Within r²SCAN, Cr<sub>3</sub>Rh<sub>7</sub> (C2/m, No. 12) is found to have an atomic volume of 13.6 Å^3/atom.

Within r²SCAN, YPt<sub>2</sub>Sn (P6<sub>3</sub>/mmc, No. 194) is found to have a ρ<sub>calc</sub> of 12.30 g/cm³, an energy above the convex hull of competing phases of -32 meV per atom, a cohesive energy E<sub>c</sub> of 5.75 eV per atom and a N(E<sub>F</sub>) of 0.44 per eV per atom.

Ag<sub>2</sub>HgGeTe<sub>3</sub>Se (Cm, No. 8) was studied in r2SCAN+rVV10, where its atomic volume equals 29.9 Å^3/atom.

Within r²SCAN, NaFe2As2 (I4/mmm) is found to have a ρ<sub>calc</sub> of 4.87 g/cm³, a cohesive energy E<sub>c</sub> of 3.53 eV per atom and a N(E<sub>F</sub>) of 0.142 per eV per atom.